Simulation summary

Formula  Space group  Functional  Remark  Lowest optical phonon frequency at Γ (imaginary shown as negative) [1/cm]
Gd2Ru3Pt  R-3m  r2SCAN meta-GGA  doubtful  90.52
CdPd2V  P4/mmm, no. 123  HSE06 hybrid DFT  -  95.23
Zr2ZnAl3  R-3m  HSE06 hybrid DFT  -  127.1
Mg3HgS2Se2  R3m  DFT (PBEsol)  -  27.15